According to TM, CaLaCuTe3 in P2_1/m (remark: doubtful) has a hole eff. mass (directional harmonic avg.) of 0.623 m0. At the HSE06 level, the (100) surface of Zn3SSeTe in Imm2 (8.1 Å film) shows a calculated minimum direct band gap of 2.452 eV.